Calculated properties

Compound & Space group & System & Functional & Remark & Result \\
\hline
Sr2PdNi3As4 & #115 & neutral As interstitial (As_i), 30-atom supercell, referenced to the pure elements & DFT-HSE06 & doubtful: it includes the strain energy of another functional's geometry & formation energy E_f 1.6 eV \\
BaSrCa4P2Sb2 & #107 & - & DFT-r2SCAN & - & VRH shear modulus G 12.02 GPa; VRH Young's modulus 31.54 GPa; E_mix (ref. BaCa2PSb and SrCa2PSb, both P4mm) 4.753 meV/atom; VRH Poisson's ratio 0.312; isotropic aggregate V_P 3.761 km/s; S-wave velocity of the polycrystalline material 1.966 km/s \\
Pd7AgSe2 & I4/mmm & - & DFT-r2SCAN & - & DOS within ~0.4 eV of E_F 0.610 states/eV per atom \\
Nb4AlSiC2 & P-6m2 & Ge substituting for Si, 1 in 4 & PET-OMAD-S (machine-learned potential) & - & energy of substitution 0.1 eV \\
YAu8Al2 & C2/m & (110) surface, 8.1 Å film & SG4 & - & work function Φ 4.8 eV \\
Ti2CrCo & #123 & - & MACE-MPA-0 (machine-learned potential) & - & VRH shear modulus G 57.49 GPa; VRH Young's modulus 154.9 GPa; C11 271.1 GPa; C12 119.8 GPa; C13 116.3 GPa; C33 270.1 GPa \\
2H-BaNiO3 & #194 & Rh substitutional on Ni (RhNi), substitution level 1/6 & OFR2 & - & cell spin magnetic moment 0.998 μ_B; largest single-site spin moment (m_max) 0.620 μ_B \\
Ni6PtGe4 & #156 & Sb substitutional on Ge (SbGe) (site 1 of 4), substitution level 1/12 & rMS-RPBEl & doubtful: it includes the strain energy of another functional's geometry & energy of substitution 0.0 eV \\
WMo2S6 & #8 & neutral Mo monovacancy (VMo), 36-atom supercell, referenced to the pure elements & rev-vdW-DF2 & doubtful: it includes the strain energy of another functional's geometry & formation energy E_f 6.8 eV \\
MgCdTi2N4 & #7 & - & DFT-PBEsol & - & ΔH_f -1.1 eV per atom \\
Cd6SSe2Te3 & Cm & Hg substituting for Cd (site 5 of 6), 1 in 18 & DFT-r2SCAN & - & energy of substitution 1.1 eV \\
Ca2Pt3NiGe4 & C222 & Sn substituting for Ge (site 2 of 3), 1 in 12 & PET-OMat-S (machine-learned potential) & - & energy of substitution 0.2 eV \\